Relaxed structures from a DFT study of CoCp(CO)2 adsorbed on Si(100)-(2×1), with one OH and one H on each dimer, and every OH on the same side of the row

They can include metastable forms and reference structures, such as a clean host or a free molecule. Learned potentials proposed many of the starting structures, and made any amorphous part.

A slab (C7CoH29O6Si56), relaxed in r2SCAN+rVV10 with the first 32 atoms held:
99
Lattice="10.8715 0 0 0 10.8715 0 0 0 32" pbc="T T F"
H 0.806 0.806 5.006
H 6.239 0.804 5
H 1.912 1.912 5.006
H 7.35 1.914 5
H 3.524 3.524 5.006
H 8.957 3.522 5
H 4.63 4.63 5.006
H 10.068 4.632 5
H 0.804 6.239 5
H 6.242 6.242 5.006
H 7.348 7.348 5.006
H 1.914 7.35 5
H 3.522 8.957 5
H 8.959 8.959 5.006
H 4.632 10.068 5
H 10.066 10.066 5.006
Si 0 0 5.928
Si 5.436 0 5.928
Si 2.718 2.718 5.928
Si 8.154 2.718 5.928
Si 0 5.436 5.928
Si 5.436 5.436 5.928
Si 2.718 8.154 5.928
Si 8.154 8.154 5.928
Si 4.077 1.359 7.287
Si 9.513 1.359 7.287
Si 1.359 4.077 7.287
Si 6.795 4.077 7.287
Si 4.077 6.795 7.287
Si 9.513 6.795 7.287
Si 1.359 9.513 7.287
Si 6.795 9.513 7.287
Si 8.134 0.024 8.645
Si 5.467 2.7 8.642
Si 10.847 2.739 8.645
Si 8.172 5.405 8.642
Si 2.696 5.462 8.643
Si 0.026 8.141 8.645
Si 5.411 8.175 8.643
Si 2.73 10.846 8.644
Si 1.342 1.347 9.928
Si 4.09 4.087 9.915
Si 6.787 6.783 9.916
Si 9.524 9.527 9.929
Si 6.805 1.367 10.081
Si 9.507 4.07 10.082
Si 1.364 6.805 10.079
Si 4.068 9.509 10.077
Si 2.751 2.689 11.199
Si 8.183 8.119 11.204
Si 10.857 0.012 11.294
Si 5.431 5.442 11.266
Si 8.164 2.71 11.506
Si 0.002 5.438 11.456
Si 2.718 8.157 11.497
Si 5.44 10.869 11.452
Si 1.445 3.984 12.634
Si 6.877 9.413 12.636
Si 4.017 1.416 12.714
Si 6.731 4.15 12.736
Si 9.456 6.856 12.727
Si 9.567 1.294 12.826
Si 4.14 6.734 12.774
Si 1.29 9.586 12.755
Si 4.928 3.218 13.924
Si 3.184 4.896 13.918
Si 7.656 5.947 13.943
Si 5.962 7.681 13.945
Si 2.232 0.51 13.952
Si 0.547 2.256 13.953
Si 10.364 8.652 13.956
Si 8.594 10.308 13.957
H 2.643 0.156 15.34
H 5.267 2.86 15.336
H 8.029 5.585 15.346
O 2.541 5.16 15.443
H 10.715 8.268 15.358
O 7.859 10.498 15.436
O 0.213 2.862 15.471
O 5.563 8.194 15.473
H 0.821 3.569 15.724
H 6.145 8.889 15.807
H 8.348 2.719 15.884
H 3.065 5.691 16.049
H 8.343 0.035 16.181
C 8.192 2.646 16.949
H 6.274 1.54 17.144
O 0.615 0.225 17.316
C 10.449 0.596 17.645
C 7.11 2.036 17.61
H 10.038 3.618 17.749
C 9.098 3.132 17.954
Co 8.887 1.094 18.161
C 8.497 10.402 18.752
C 7.345 2.146 19.026
O 8.233 9.353 19.144
C 8.553 2.86 19.236
H 6.702 1.748 19.796
H 8.994 3.108 20.187

A slab (C7CoH29O6Si56), relaxed in r2SCAN+rVV10 with the first 32 atoms held:
99
Lattice="10.8715 0 0 0 10.8715 0 0 0 32" pbc="T T F"
H 0.806 0.806 5.006
H 6.239 0.804 5
H 1.912 1.912 5.006
H 7.35 1.914 5
H 3.524 3.524 5.006
H 8.957 3.522 5
H 4.63 4.63 5.006
H 10.068 4.632 5
H 0.804 6.239 5
H 6.242 6.242 5.006
H 7.348 7.348 5.006
H 1.914 7.35 5
H 3.522 8.957 5
H 8.959 8.959 5.006
H 4.632 10.068 5
H 10.066 10.066 5.006
Si 0 0 5.928
Si 5.436 0 5.928
Si 2.718 2.718 5.928
Si 8.154 2.718 5.928
Si 0 5.436 5.928
Si 5.436 5.436 5.928
Si 2.718 8.154 5.928
Si 8.154 8.154 5.928
Si 4.077 1.359 7.287
Si 9.513 1.359 7.287
Si 1.359 4.077 7.287
Si 6.795 4.077 7.287
Si 4.077 6.795 7.287
Si 9.513 6.795 7.287
Si 1.359 9.513 7.287
Si 6.795 9.513 7.287
Si 8.132 0.022 8.643
Si 5.462 2.695 8.642
Si 10.848 2.74 8.643
Si 8.17 5.418 8.648
Si 2.695 5.461 8.641
Si 0.02 8.136 8.645
Si 5.414 8.175 8.645
Si 2.742 10.845 8.643
Si 1.357 1.352 9.915
Si 4.082 4.082 9.913
Si 6.788 6.797 9.935
Si 9.509 9.514 9.927
Si 6.799 1.358 10.08
Si 9.509 4.078 10.077
Si 1.361 6.799 10.076
Si 4.08 9.509 10.084
Si 2.735 2.704 11.215
Si 0.008 10.865 11.245
Si 5.432 5.428 11.255
Si 8.158 8.15 11.253
Si 8.16 2.713 11.48
Si 0.001 5.438 11.466
Si 2.724 8.146 11.483
Si 5.449 10.863 11.478
Si 9.589 1.284 12.732
Si 4.019 1.427 12.708
Si 1.438 3.995 12.679
Si 6.731 4.14 12.731
Si 9.453 6.862 12.731
Si 6.867 9.437 12.748
Si 1.294 9.574 12.728
Si 4.139 6.715 12.751
Si 2.22 0.513 13.911
Si 0.513 2.228 13.933
Si 4.932 3.218 13.935
Si 7.665 5.926 13.945
Si 3.192 4.903 13.951
Si 5.953 7.624 13.967
Si 10.377 8.652 13.951
Si 8.661 10.367 13.965
H 2.622 0.154 15.302
H 5.293 2.839 15.338
H 8.029 5.559 15.346
H 10.748 8.268 15.345
O 0.062 2.669 15.474
O 2.571 5.178 15.47
O 8.16 10.787 15.495
O 5.612 7.924 15.562
H 0.571 3.396 15.849
H 4.94 8.586 15.777
H 5.473 0.138 16.018
H 8.772 0.462 16
H 3.085 5.688 16.107
C 5.2 0.051 17.058
H 3.643 1.623 17.328
O 0.874 10.109 17.445
C 2 9.956 17.619
C 4.256 0.844 17.759
O 3.447 6.891 17.761
C 3.559 8.039 17.817
H 6.447 9.22 17.756
Co 3.683 9.742 17.904
C 5.732 9.992 17.991
C 4.254 0.448 19.144
C 5.164 10.258 19.285
H 3.635 0.873 19.918
H 5.374 9.709 20.189
